DFT results

Crystal & Space group & Functional & Remark & Formation energy [eV per atom] \\
\hline
MoVC & Cmmm, #65 & AM05 & doubtful: it includes the strain energy of another functional's geometry & -0.3 \\